Computed values

Within harmonic transition-state theory on optB88-vdW//rev-vdW-DF2, H abstraction, Mo((CH3)3CN)2(N(CH3)2)2(ads) → Mo(CH3C(CH2)(CH3)N)((CH3)3CN)(N(CH3)2)2(ads) + H(ads), on Mo(110) with 24.0 B atoms/nm² preadsorbed (1.75 nm² cell) (remark: the same calculation in rev-vdW-DF2 missed its lab check on clean surfaces' barriers; the barrier may be far too high, as the path may not begin at the reactant's lowest pose; the search may have missed a lower arrangement of the layer; may be too fast, as any rise to the separated fragments isn't counted) is found to have a log10(kf/s⁻¹) at 200 °C of -10.1, a log10(kf/s⁻¹) at 300 °C of -6.4 and a log10(kf/s⁻¹) at 400 °C of -3.8.
the reaction CH3C(CH3)NCHCH* → CH3C(CH3)N* + C2H2* on Al-terminated Ni2Al3(10-11) was studied in harmonic transition-state theory on rev-vdW-DF2 (remark: this method missed its lab check on barriers), where its log10(kf/s⁻¹) at 200 °C equals 5.4, its log10(kf/s⁻¹) at 300 °C equals 7.1, its log10(kf/s⁻¹) at 400 °C equals 8.3 and its log10 of the reverse rate constant in s⁻¹ at 300 °C, per site at unit coverages equals -2.1.